{"formula": "oxidative addition of Si2H6 at the Ir centre of Ir(Me-amd)(CO)2 in the gas phase to yield Ir(Me-amd)(SiH3)2(CO)2", "case": "Me-amd: N,N'-dimethylacetamidinate", "xc": "PBE0-D3(BJ)//ωB97X-D3(BJ)", "remark": "the same calculation in ωB97M-V missed its lab check on activation energies", "singlet TS enthalpy relative to isolated reactants (T = 298 K) [kJ mol⁻¹]": 31.9}
{"formula": "amorphous In-Zn-O with In:Zn = 1:5", "case": "O atom (bonded to 1 In and 3 Zn; 2.31 Å from the defect) at an O vacancy with one H 2.3 Å away (charge -1; as H on metal; the missing O was bonded to 1 In and 4 Zn; the metals nearest to the vacant site are Zn at 1.5 Å, Zn at 1.7 Å, Zn at 2.0 Å, Zn at 2.4 Å and In at 2.4 Å)", "xc": "DFT (r2SCAN)", "remark": "such values missed their lab check; a learned potential made the glass; it may ionize in a larger cell; metals trap two of the electrons, and in HSE06 such forms are almost never as stable as charge +1", "¹⁷O C_Q [MHz]": 2.37, "EFG asymmetry parameter η": 0.60}
{"formula": "Ga–P bond cleavage in Ga(OH)2(H2O)-PH2 (a cluster model of GaP) by H3PO4 in aqueous solution", "case": "1 explicit waters added, 1 mol/L etchant, incoming group attaches to the metal first", "xc": "r²SCAN-D4/SMD//B3LYP-D4", "remark": "this method missed its lab check; includes the metal's uptake of water; the metal may hold too few waters", "Gibbs free energy of the reactant complex relative to the separated reactants at 25 °C [kJ mol⁻¹]": -41.0, "activation free energy from the separated reactants to the first transition state (Ga–O bond formation) at 25 °C [kJ mol⁻¹]": -1.6, "ΔG(INT1) at 25 °C relative to separated reactants (scissile bond intact, incoming non-water ligand coordinated to the metal) [kJ mol⁻¹]": -47.0, "Gibbs energy ΔG at 25 °C of transition state 2 (2 hydrogen transfers) referenced to infinitely separated reactants [kJ mol⁻¹]": -1.5, "G(INT2) − G(separated reactants) at 25 °C (bond intact, new non-aqua ligand on the metal) [kJ mol⁻¹]": -35.6, "Gibbs free energy of the product complex relative to the separated reactants at 25 °C [kJ mol⁻¹]": -46.5}
{"formula": "hydrogen interstitial defect in amorphous In-Ga-Zn oxide of metal composition In:Ga:Zn = 3:2:1", "case": "174-atom supercell, sample 1", "xc": "HSE06 (relaxed in HSE06)", "remark": "a learned potential made the glass; the activation energy is too high, to judge by measurements", "activation energy for long-range migration out of the deepest trap site, charge +1 [eV]": 1.21}
{"formula": "Si(111) surface with its remaining dangling bonds terminated by H", "case": "reaction Si3H8(g) → Si2H5* + SiH3* (dissociative adsorption) at two neighbouring top atoms (bare Si and bare Si), slab model with a 1.15 nm² lateral cell", "xc": "transition-state theory on HSE06-D3(BJ)//r²SCAN+rVV10", "remark": "r2SCAN+rVV10 missed its lab check on barriers; a lower path may exist", "log10 k (s⁻¹) for barrier crossing from the adsorbed state, 800 °C": 10.0, "log10 k (s⁻¹) for barrier crossing from the adsorbed state, 1000 °C": 10.5}
{"formula": "reaction Al(hfac)* → Al* + hfac* on Al/Cu-terminated η2-CuAl(001) (axes b < c < a)", "case": "hfac: hexafluoroacetylacetonate", "xc": "r²SCAN+rVV10//rev-vdW-DF2", "remark": "the same calculation in rev-vdW-DF2 missed its lab check; the barrier may be too low, as DFT didn't follow the whole path", "transition-state energy relative to the adsorbed reactant [eV]": 1.62}
{"formula": "monoclinic ZrO2", "sg": "P21/c", "case": "V migration by the interstitial mechanism, path: the lowest for long-range travel along one line, charge +2", "xc": "hybrid DFT (HSE06)", "remark": "a rival form or path lies close; the supercell may bias an open shell's anisotropy; not checked against measurements", "strain derivative of the migration barrier for biaxial strain in the (001) plane (tensile positive) [meV/%]": -88, "strain derivative of the migration barrier for uniaxial stress along [100] (tensile strain positive) [meV/%]": -100}
{"formula": "NbSi2", "sg": "P6222", "case": "interstitial Be", "xc": "DFT (r2SCAN)", "Bader charge on Be [e]": 1.31, "atomic magnetic moment of beryllium [μB]": 0, "Ω_rel [Å3]": 9.1, "nearest Be–Si separation [Å]": 2.05, "nearest Be–Nb separation [Å]": 2.62}
{"formula": "amorphous GeSe2", "case": "reaction Se-Se + H2S → Se-SH + H-Se of one molecule with one Se-Se bond, at one 2.36 Å bond picked as typical, with the attacked Se bonded to 1 Se and 1 Ge, and the leaving Se to 1 Ge and 1 Se at an angle of 98° to the bond", "xc": "PBE0-D3(BJ) on r²SCAN+rVV10 geometries", "remark": "not checked against measurements; a learned potential made the glass", "energy of the pre-reaction complex relative to the gas-phase molecule and the bare glass [eV]": -0.34}
{"formula": "amorphous In-Ga oxide (In:Ga = 1:2)", "case": "O atom (bonded to 1 In and 2 Ga; 3.15 Å from the defect) at an O vacancy (charge +2; the missing O was bonded to 1 In and 2 Ga; nearest metals In at 2.1 Å, Ga at 2.2 Å, Ga at 2.4 Å, Ga at 3.0 Å and Ga at 3.7 Å)", "xc": "DFT (r2SCAN)", "remark": "not checked against measurements; a learned potential made the glass; includes a lasting rearrangement of the glass; without the cell's charged background, about 0.2 eV higher per unit of positive charge; with the core hole its sign may differ", "initial-state contribution to the O 1s binding energy shift from the average over O atoms in the defect-free film [eV]": 0.02, "change in the atom's initial-state O 1s binding energy on introducing the defect [eV]": 0.18}
{"formula": "low-cristobalite SiO2(101) with 4.9 single silanol groups per square nanometre", "case": "reaction O-Fe(C5H5)* + H2S → O-Fe(SH)* + CpH (co-reactant's ligand exchange; following O-H* + FeCp2 → O-Fe(C5H5)* + CpH; the grafted Fe is bonded to one O and one OH of the surface), slab model with a 1.63 nm² lateral cell", "xc": "transition-state theory on ωB97M-V//r²SCAN+rVV10", "remark": "r2SCAN+rVV10 missed its lab check on barriers", "common logarithm of the barrier-crossing frequency per free site, in s⁻¹, from the gas at 1 Torr and 100 °C": -1.8, "common logarithm of the barrier-crossing frequency per free site, in s⁻¹, from the gas at 1 Torr and 200 °C": -1.0, "common logarithm of the barrier-crossing frequency per free site, in s⁻¹, from the gas at 1 Torr and 300 °C": -0.4, "common logarithm of the barrier-crossing frequency per free site, in s⁻¹, from the gas at 1 Torr and 400 °C": 0.0, "log10 k (s⁻¹) for barrier crossing from the adsorbed state, 100 °C": 2.7, "log10 k (s⁻¹) for barrier crossing from the adsorbed state, 200 °C": 4.7}
{"formula": "LaAlO3 in non-crystalline form", "case": "one Ar atom, at one cell's bottleneck, in a ring of 3 Al, 2 La and 5 O atoms, centred 1.95 Å from the nearest atom of the undisturbed glass, closest contact Ar to O 2.56 Å", "xc": "r²SCAN+rVV10", "remark": "not checked against measurements; a learned potential made the glass; bonds of the glass change", "bottleneck energy of the easiest permeation path through the glass, relative to the permeant in vacuum [eV]": 2.92, "Ea for diffusion (highest transition state on the easiest route through the glass vs. the most stable site) [eV]": 2.08, "ZPE-corrected minus uncorrected permeation barrier [eV]": 0.03}
{"formula": "regular O atom near the interface of SiO2 on 4H-SiC(1-100)", "case": "2.0 Å into the amorphous SiO2 from interface 1, total charge +1, reaction: among the atoms of H in a bond of the channel, a step that breaks C-H and forms O-H", "xc": "HISS + transition-state theory with a kT/h prefactor", "remark": "one path at one site in one model; a more direct path may be much lower; the products have a lower arrangement; not checked against measurements", "log10 kr (s⁻¹, ZPE-corrected, T = 125 °C)": -5.9, "log10 kr (s⁻¹, ZPE-corrected, T = 400 °C)": 2.0}
{"formula": "aluminum arsenide", "case": "Al-on-As antisite defect, charge state +4", "xc": "DFT (r2SCAN)", "remark": "such values missed their lab check, which had only other elements; one k-point can split like atoms by about 0.3 eV", "initial-state ΔBE(Al 2p) vs. defect-free crystal (single atom at r = 1.0 Å from defect center) [eV]": 2.16, "ΔEB(Al 2p) relative to the perfect crystal (initial state, mean of 3 atoms 2.6 Å from the defect centre) [eV]": 1.66, "mean Al 2p BE shift vs. defect-free bulk in the initial-state approximation (3 atoms 4.0 Å from the defect centre, lower-valued of 2 groups at this distance) [eV]": 1.34, "initial-state Al 2p core-level shift (CLS, binding-energy scale) from pristine bulk for one atom in the shell 4.0 Å from the defect center, higher in value of the shell's 2 site classes [eV]": 1.58}
{"formula": "adsorbed ScCl3 on Al3Sc(111) (mixed Al/Sc termination, CH3 precoverage 8.6 nm⁻²)", "case": "slab area 1.16 × 10⁻¹⁴ cm² per cell", "xc": "optB88-vdW//rev-vdW-DF2", "remark": "the same calculation in rev-vdW-DF2 missed its lab check on clean surfaces; the layer rearranges into a higher form than its reference, and a lower one may exist; it binds differently on the clean surface", "adsorption energy relative to that on the clean surface (positive = destabilized) [eV]": 1.39}
{"formula": "Sn(NMe2)4 adsorbed on bare TiN(111), ending in Ti", "case": "coverage 1.08 per nm², reacted: split into SnC6H16N3 (on Ti), C2H6N (on Ti) and 2 × H (on Ti), 1 Sn-N and 2 C-H bonds opened", "xc": "r²SCAN+rVV10", "remark": "the slab's magnetism is unchecked; the slab's magnetism is probably much exaggerated", "Σq_Bader over the original adsorbate atoms [e]": -4.52, "adsorbate-induced work-function shift, Δφ [eV]": -1.49}
{"formula": "Re", "sg": "P63/mmc", "case": "W on Re's site at the I2 stacking fault on (0001)", "xc": "PBEsol on r²SCAN geometries", "remark": "not checked against measurements", "segregation energy at the site closest to the fault plane (negative = bound) [eV]": -0.218}
{"formula": "amorphous InGaZnO4 cooled from the melt at 270 K/ps", "case": "O atom (bonded to 1 In, 2 Ga and 1 Zn; 2.61 Å from the defect) at an O vacancy with one H 2.3 Å away (charge -1; as H on metal; the missing O was bonded to 2 In and 2 Zn; the metals nearest to the vacant site are Zn at 1.6 Å, In at 1.8 Å, Zn at 1.9 Å, In at 2.3 Å and Ga at 3.4 Å)", "xc": "HSE06 on r²SCAN geometries", "remark": "such values missed their lab check; a learned potential made the glass; it may ionize in a larger cell; metals trap two of the electrons, and in HSE06 such forms are almost never as stable as charge +1; the sign means little, as η is near 1", "¹⁷O C_Q [MHz]": -2.24}
{"formula": "Ru(0001) with one hcp-bound O atom per four top-layer Ru atoms (2×2 periodicity)", "case": "N atom (in C8H20N2Si; bonded to H, C and Si) of reacted SiH2(NHtBu)2 (split into C8H20N2Si (on O and Ru) and 2 × H (on Ru)), θ = 0.57 nm⁻²", "xc": "RPBE ΔSCF on r²SCAN+rVV10 geometries", "remark": "its lab check passed, but had no case like this; other products may be lower", "N 1s core-level binding energy (CLBE, Fermi-level reference, aligned to one measured peak) [eV]": 397.68}
{"formula": "amorphous Ga-Zn-O with Ga:Zn = 1:1", "case": "Zn atom (neighbours O at 1.96, 1.99 and 2.10 Å; H at 1.57 Å; nearest metal Zn at 2.59 Å; 1.57 Å from the defect) at interstitial H (charge -1; as H on metal; nearest metals Zn at 1.6 Å, Zn at 2.0 Å, Zn at 3.2 Å, Ga at 3.2 Å and Zn at 3.5 Å)", "xc": "LAK on r²SCAN geometries", "remark": "such values missed their lab check; a learned potential made the glass; usually not the lowest form at this charge", "nuclear quadrupole coupling constant C_Q of ⁶⁷Zn [MHz]": -32.1, "EFG asymmetry parameter η": 0.89}
{"formula": "gas-phase reaction Al(CH3CH(CH3)O)(CH3)2 + Si(NH2)(OSiH3)3 → Al(CH3CH(CH3)O)(CH3)(NH2) + Si(CH3)(OSiH3)3", "case": "second reactant: a molecular model of an amino group on oxide; surface modeled: silicon oxynitride", "xc": "transition-state theory with Eckart tunneling on r²SCAN-D4//ωB97X-D3(BJ)", "remark": "not checked against measurements", "log10 k at 100 °C (high-pressure limit, k in cm³ molecule⁻¹ s⁻¹)": -22.9, "log10 k at 200 °C (high-pressure limit, k in cm³ molecule⁻¹ s⁻¹)": -22.2, "log10 k at 300 °C (high-pressure limit, k in cm³ molecule⁻¹ s⁻¹)": -21.6, "log10 k at 400 °C (high-pressure limit, k in cm³ molecule⁻¹ s⁻¹)": -21.2}
{"formula": "reaction Cu(hfac)(cod)* → Cu(hfac)* + cod* on Al-terminated θ-CuAl2(001) precovered with 15.9 Al per nm²", "case": "1.83 nm² cell, cod: 1,5-cyclooctadiene, hfac: hexafluoroacetylacetonate", "xc": "r²SCAN+rVV10//rev-vdW-DF2", "remark": "the same calculation in rev-vdW-DF2 missed its lab check on clean surfaces' barriers; the surface itself rearranges; the saddle has no imaginary mode on a rigid slab", "transition-state energy relative to the adsorbed reactant [eV]": 0.55}
{"formula": "arsenic vacancy near the HfO2/GaAs(110) interface", "case": "interface 1, upper (110) surface of GaAs adjoining HfO2: site 7.1 Å within GaAs, bonded to 4 Ga", "xc": "hybrid DFT (HSE06)", "remark": "one site in one model; the defect moves or rebonds away from this site", "net spin moment, q = -3 [μB]": 0.00, "smallest Ga-Ga interatomic distance across the vacant site (charge state -3) [Å]": 2.40}
{"formula": "Ta3N5 in non-crystalline form", "case": "reaction Ta-N + HBr → Ta-Br + H-N of one molecule with one Ta-N bond, one typical site with d(Ta–N) = 2.18 Å, CN(attacked Ta) = 6 N, CN(leaving N) = 3 Ta, ∠Ta–N–Ta = 92° and 95° to this bond, no molecule present yet", "xc": "r²SCAN+rVV10", "remark": "a learned potential made the glass", "net Bader charge of the tantalum atom under attack [e]": 2.54, "AIM charge on the departing nitrogen atom [e]": -1.46}